Computed values

Formula  Space group  Theory  Lowest zone-centre optic mode frequency (negative when imaginary) [cm^-1]
Zr₃Sn  P6₃/mmc  hybrid DFT (HSE06)  52.18
PtPbBiO₆  P312  DFT (r2SCAN)  71.54